[hybrid DFT (HSE06)] diamond cubic silicon, Si interstitial, charge -1, spin 1/2, about C2v symmetry, nucleus: Si with 4 Si at 2.35 to 2.36 Å, 6.72 Å from the atom with the most spin, mean of 4 alike (remark: probably depends on the cell's size; sensitive to the k-mesh): local spin population from Voronoi analysis = 0.006 electrons, net s-electron spin within the atom's projector augmented-wave sphere = 0.001 electrons, integrated d spin density inside the atomic PAW sphere = 0.001 electrons